Simulation summary

| Compound | Space group | Case | Theory | Remark | Result |
|---|---|---|---|---|---|
| N_O in amorphous In-Ga-Zn-O (In:Ga:Zn = 3:2:1) | - | charge state -1, nitride ion, bond lengths N–Ga 1.95 Å and N–In 2.10, 2.12 and 2.21 Å | r²SCAN | a learned potential made the glass | highest harmonic vibrational frequency of the defect atoms (host fixed) 687 cm-1; q_Bader of that N -1.56 e |
| Si | - | point defect Y_i, charge 0, spin 3/2, about Td symmetry, nucleus: Si with 4 Si at 2.30 to 2.50 Å and 1 Y at 2.57 Å, 2.57 Å from the atom with the most spin, mean of 4 alike | r2SCAN on HSE06 geometries | the ground state is unsure; probably depends on the cell's size; the isotropic part lacks core polarization | A_iso(²⁹Si) -21.8 MHz; anisotropic HF interaction constant b for ²⁹Si (defined by A∥ = a + 2b) -1.31 MHz |
| wurtzite-structure Al0.67Sc0.33N with 8.33% of its cation sites occupied by In | - | stress-free, Al28Sc16In4N48 SQS supercell, one configuration, monodomain | r2SCAN+rVV10 | this method missed its lab check | piezo coefficient d33 20.7 pm/V; piezo coefficient d31 -7.7 pm/V; piezo coefficient d15 -2.9 pm/V; substrate-clamped piezoelectric response d33,f along c 11.15 pm/V |
| amorphous SiO2 with 4.1 OH per nm² | - | reaction O-H* + HfI4 → O-HfI3* + HI at a full inhibitor layer of trimethoxy(propyl)silane (bound by Si(nPr)(OMe)3 + H* → SiC5H13O2* + CH4O; 2.8 per nm²), 1.45 nm² cell | r2SCAN+rVV10 | not checked against measurements; one patch of a glass that a learned potential made; the slab has a lower form | apparent barrier (transition state vs. separated reactants) 1.33 eV; energy barrier with respect to the adsorbed state 1.84 eV; shift of the transition-state energy by the inhibitor, inhibited less uninhibited surface, each at its best site 2.14 eV; E(adsorbed products) − E(separated reactants) 1.32 eV; E(separated products) − E(separated reactants) 0.76 eV |
| SiC | #216 | Zr_Si at the (110) APB, after in-plane rigid-body translation from the ideal configuration, in the 0 charge state | r²SCAN | not checked against measurements; the reference site may not be converged | E_seg at the site nearest the fault plane, negative for binding 0.372 eV; segregation energy at the lowest-energy site near the fault (negative = bound) -0.584 eV |
| HF attack on a Si(OH)2F-OSi(OH)3 cluster representing SiO2 with Si–O bond rupture in aqueous medium | - | 3 additional explicit H₂O, etchant at 1 mol L⁻¹, associative reaction path | ωB97M-V/SMD//B3LYP-D4 | this method missed its lab check | relative Gibbs energy of the pre-reactive complex (25 °C, separated reactants as zero) 11.6 kJ mol⁻¹; Gibbs energy of activation Δ‡G for TS1 measured from the isolated reactants (formation of the Si-F bond, 25 °C) 37.1 kJ mol⁻¹; relative Gibbs energy of intermediate 1 (adduct, 25 °C, separated reactants = 0) 16.1 kJ mol⁻¹; ΔG(separated reactants → TS2) at 25 °C (H transfer) 33.9 kJ mol⁻¹; ΔG(separated reactants → adduct Int2) at 25 °C 32.2 kJ mol⁻¹; free energy of the third transition state (Si-O bond breaking) with respect to the isolated reactants at 25 °C 34.5 kJ mol⁻¹ |
| transition state of the gas-phase ligand exchange Cu(acac)2 + Zn(C2H5)2 → Cu(C2H5)(acac) + Zn(C2H5)(acac) | - | doublet path; acac: acetylacetonate | ωB97X-D3(BJ) | - | abs(ν_imag) 63 cm-1; Hirshfeld charge of the first reactant fragment 0.11 e; summed atomic spin populations Σρ_spin of the reactant 1 fragment 0.95 |
| an isolated pair of neutral Br and Y atoms | - | lowest electronic state found, head-on collision, by centre-of-mass energy | scalar-relativistic PBE0 | not checked against measurements | r_min at 1000 eV 0.625 Å; r_min at 3000 eV 0.4455 Å |
| O2 adsorbed on fluorinated monoclinic HfO2(001), with 7.6 bridging F per nm² | - | coverage 0.95 per nm², intact | HSE06-D3//r2SCAN+rVV10 | not checked against measurements; one of several forms of this termination; the surface is metastable, as it has a lower form | E_ads (negative for stable adsorption) -0.17 eV |
| a-InGaZnO (In:Ga:Zn = 1:1:2) | - | O atom (bonded to 1 Ga and 2 Zn; 2.75 Å from the defect) at an O vacancy (charge +2; the missing O was bonded to 1 In and 3 Zn; nearest metals In at 2.1 Å, Zn at 2.3 Å, Zn at 2.5 Å, Zn at 2.8 Å and Ga at 3.4 Å) | HSE06 on r2SCAN geometries | such values missed their lab check; a learned potential made the glass | ¹⁷O quadrupole coupling constant (C_Q) 5.15 MHz |
| MoOBr3* on Si-terminated Mo3Si(110) | - | - | optB88-vdW//rev-vdW-DF2 | the same calculation in rev-vdW-DF2 missed its lab check; some starts fell apart, so it may be short-lived | adsorption energy (negative values indicate binding) -3.53 eV; formation energy w.r.t. Mo(s) + HBr(g) + H2O(g) + H2(g) -4.55 eV |
| gaseous SbHCl⁻ | - | singlet, anion of: chlorohydridoantimony | ωB97X-D3(BJ) | - | stockholder (Hirshfeld) charge on Sb -0.48 e; stockholder (Hirshfeld) charge on H -0.12 e; stockholder (Hirshfeld) charge on Cl -0.40 e |
| bare Ru(0001) | - | tetrakis(dimethylamido)hafnium adsorbed on a full inhibitor layer of methanethiol (bound by MeSH → CH3S* + ½ H2; 6.3 per nm²), 1.57 nm² cell | rev-vdW-DF2//r2SCAN+rVV10 | not checked against measurements | molecular adsorption energy (negative if bound) -0.58 eV |
| reaction Rh(hfac)* + H* → Rh* + Hhfac* on Rh(111) | - | Hhfac: hexafluoroacetylacetone (enol), hfac: hexafluoroacetylacetonate | RPBE//rev-vdW-DF2 | this method puts whole depositions too far uphill | reaction energy relative to isolated adsorbed species, without coadsorbate interactions 0.22 eV |
| clean Cu(110) surface | - | - | PBEsol on r2SCAN+rVV10 geometries | - | WF 4.56 eV |
| amorphous In-Zn oxide (In:Zn = 1:3) | - | O atom (bonded to 4 Zn; 3.51 Å from the defect) at interstitial H (charge -1; as H on metal; nearest metals Zn at 1.7 Å, Zn at 1.7 Å, Zn at 2.6 Å, Zn at 2.6 Å and Zn at 2.7 Å) | r²SCAN | not checked against measurements; a learned potential made the glass; usually not the lowest form at this charge; without the cell's charged background, about 0.2 eV higher per unit of positive charge; with the core hole its sign may differ | O 1s XPS binding energy shift (initial-state approximation) referenced to the mean of all O sites in the defect-free film -0.24 eV; initial-state O 1s core-level binding energy shift relative to the same atom in the defect-free structure -0.04 eV |